First-principles data

We ran rVV10 on KO₃Br [R3m] and found that its electron effective mass is 0.65 m_e.
When PbHg5Se6 [P3m1] (on the lattice of PbCd5Se6) is calculated with DFT-PBE, the mean distance to the nearest neighbour is 2.706 Å and the mean distance from the Hg site to its 4 nearest neighbours is 2.695 Å.
When VTaCSi [R3m] (+2% uniaxial strain along [0001]) is calculated with DFT-PBE, the calculated band gap is 0.00 eV.
When Hf₂Zr₂C₃N [R-3m] ((0001)-plane biaxial strain: +1%, cell clamped out of plane) is calculated with DFT-r2SCAN, the mean distance to the nearest neighbour is 2.303 Å, the shortest distance from N to its first shell of neighbours is 2.355 Å and the longest distance from N to its first shell of neighbours is 2.355 Å.
We ran PBEsol+D3(BJ) on Na₂HCl [R-3m] (+1% isotropic strain within the (10-10) plane) and found that its energy relative to the unstrained cell is 0.606 meV/atom and its mean in-plane stress, positive in tension is 0.495 GPa.
We ran DFT-PBEsol on BiSbSe₄ [P-6m2] and found that its volume is 25.6 Å³/atom.
We ran r²SCAN+D3(BJ) on AuSe₂NbO₇ [Cmcm] and found that its volume is 13.9 Å³/atom.
We ran DFT-PBEsol on Mo₄InSe₈ [F-43m] (uniaxial [110] strain of -1.5%) (remark: doubtful: the gap is so narrow that the bands may be crossed or inverted) and found that its calculated band gap is 0.06 eV.
When Cu₂GaAlO₄ [P-3m1] is calculated with AM05, the calculated smallest direct gap is 2.150 eV.
When Cd₅S₃Se₂ [R3m] (+1% isotropic strain within the (0001) plane) is calculated with DFT-r2SCAN, the strain normal to the (0001) plane is -0.894 %.
When Sc2AlN3 [P-3m1] (P-3m1 order with 17% unlike pairs) is calculated with DFT-r2SCAN, the formation energy is -1.87 eV/atom.
We ran DFT-PBE on PbZrO₃ (lead zirconium oxide) [Amm2] (uniaxial [010] strain of -0.75%) and found that its calculated smallest direct gap is 2.877 eV.